Computed values

Formula  Symmetry  Case  Functional  Remark  Result
bilayer of a-HfO<sub>2</sub> on top of a-In<sub>2</sub>O<sub>3</sub>  -  In atom (bonded to 5 O at 2.07 to 2.46 Å and 1 S at 2.68 Å; bonded to the added S; 0.9 Å into the amorphous HfO2 from the interface) at an O vacancy with added S (charge +6; 2.2 Å into the amorphous HfO2 from the interface) in a stack  PBEsol ΔSCF on HSE06 geometries  atoms' shifts narrowly missed their lab check; one small model of the interface; includes a wider rearrangement of the stack; includes this model's interface dipole  In 3d CLS vs. mean BE inside defect-free a-In<sub>2</sub>O<sub>3</sub> 0.89 eV; initial-state (IS) core-level shift ΔE<sub>IS</sub> of In 3d, with the mean binding energy inside the defect-free amorphous In<sub>2</sub>O<sub>3</sub> taken as zero 0.95 eV; In 3d final-state shift, referenced to the mean peak position in the interior of the pristine amorphous In<sub>2</sub>O<sub>3</sub> -0.06 eV
amorphous In-Zn mixed oxide with a molar In-to-Zn ratio of 2:1  -  In atom (neighbours O at 2.05, 2.12, 2.15 and 2.22 Å; H at 1.89 Å; nearest metal In at 3.13 Å; 1.89 Å from the defect) at an O vacancy holding one H (charge +1; as H on metal; the missing O was bonded to 3 In and 1 Zn; nearest metals In at 2.0 Å, Zn at 2.2 Å, In at 2.2 Å, In at 2.7 Å and Zn at 3.3 Å)  r²SCAN ΔSCF  not checked against measurements; a learned potential made the glass; without the cell's charged background, about 0.2 eV higher per unit of positive charge  In 3d core-level binding energy shift relative to the In average in the defect-free film 0.09 eV
cubic InP  F-43m, No. 216  defect pair of a substitutional Se impurity at the P site and an In vacancy (SeP–VIn), charge -2, atom: In with 3 P at 2.55 to 2.56 Å and 1 Se at 2.65 Å, 2.6 Å from the defect  r²SCAN ΔSCF  such values missed their lab check, which had only other elements; one k-point can split like atoms by about 0.3 eV  In 3d XPS chemical shift relative to the defect-free host -0.23 eV; initial-state contribution to the In 3d core-level shift relative to the perfect crystal -0.26 eV; final-state term of the In 3d CLS (referenced to the defect-free bulk) 0.03 eV
amorphous In-Zn mixed oxide with a molar In-to-Zn ratio of 5:1  -  In atom (with a share of the trapped electrons; neighbours O at 2.11, 2.11, 2.14 and 2.18 Å; nearest metal Zn at 2.91 Å; 4.38 Å from the defect) at interstitial H (charge -1; as a hydroxyl; nearest metals Zn at 2.5 Å, Zn at 2.7 Å, In at 2.8 Å, In at 2.8 Å and In at 2.9 Å)  HSE06 ΔSCF on r²SCAN geometries  not checked against measurements; a learned potential made the glass; it may ionize in a larger cell; metals trap two of the electrons, and in HSE06 such forms are almost never as stable as charge +1; without the cell's charged background, about 0.2 eV higher per unit of positive charge  In 3d core-level binding energy shift relative to the In average in the defect-free film -0.87 eV
amorphous In-Ga mixed oxide with a molar In-to-Ga ratio of 1:5  -  In atom (neighbours O at 2.14, 2.16, 2.18, 2.18, 2.21 and 2.37 Å; nearest metal Ga at 2.97 Å; 3.99 Å from the defect) at an O vacancy (charge +2; the missing O was bonded to 3 Ga; nearest metals Ga at 1.4 Å, Ga at 2.2 Å, Ga at 2.4 Å, Ga at 3.4 Å and Ga at 3.5 Å)  HSE06 ΔSCF on r²SCAN geometries  not checked against measurements; a learned potential made the glass; the structure isn't a minimum in HSE06; includes a lasting rearrangement of the glass; without the cell's charged background, about 0.2 eV higher per unit of positive charge  In 3d core-level binding energy shift relative to the In average in the defect-free film 0.12 eV
non-crystalline InGaZnO<sub>4</sub>  -  In atom (with a share of the trapped electrons; neighbours O at 2.13, 2.20, 2.24, 2.25 and 2.36 Å; nearest metal Ga at 2.97 Å; 2.1 Å from the defect) at an O vacancy with one H 2.4 Å away (charge -1; as H on metal; the missing O was bonded to 3 In and 1 Ga; the metals nearest to the vacant site are Ga at 1.4 Å, In at 1.9 Å, In at 2.1 Å, In at 2.5 Å and Ga at 3.4 Å)  r²SCAN ΔSCF  not checked against measurements; a learned potential made the glass; it may ionize in a larger cell; metals trap two of the electrons, and in HSE06 such forms are almost never as stable as charge +1; without the cell's charged background, about 0.2 eV higher per unit of positive charge  In 3d core-level binding energy shift relative to the In average in the defect-free film -0.49 eV
a-In–Ga–Zn–O with cation ratio In:Ga:Zn = 3:2:1  -  In atom (neighbours O at 2.12, 2.14, 2.15 and 2.19 Å; H at 1.76 Å; nearest metal Ga at 3.15 Å; 1.76 Å from the defect) at interstitial H (charge -1; as H on metal; nearest metals In at 1.8 Å, Zn at 2.1 Å, Ga at 2.7 Å, Zn at 3.1 Å and Ga at 3.5 Å)  HSE06 ΔSCF on r²SCAN geometries  not checked against measurements; a learned potential made the glass; usually not the lowest form at this charge; without the cell's charged background, about 0.2 eV higher per unit of positive charge  In 3d core-level binding energy shift relative to the In average in the defect-free film -0.34 eV